Calculations on the Cu1 Ni1 (11-20) surface in P-6m2 (7.4 Å thin film) with r2SCAN yield an E_vac − E_F of 4.4 eV. Calculations on the neutral thallium vacancy (V_Tl) in Ni2 S2 Tl1 in I4/mmm (relative to the pure elements, supercell of 25 atoms) with PET-OMat-S (machine-learned potential) yield a formation energy E_f of 0.2 eV.